Calculated properties

Task: estimate the GGA-PBEsol result for the (010) surface of Fe4Ni [Fmmm] (4.0 Å film).
Answer: magnetic moment per atom 2.3 μB/atom

Q: What does GGA-PBEsol give for the (101) face of CuAl2-type chromium diantimonide [#140] (4.2 Å thick film)?
A: The magnetic moment per atom is 1.2 μB/atom.